Computed values

Formula  Space group  Method  a-axis lattice constant [Å]  Cell length b [Å]  Lattice constant c [Å]
ordered Ba0.5Ca0.5Al2  No. 47  GGA-PBE  4.534  4.778  7.845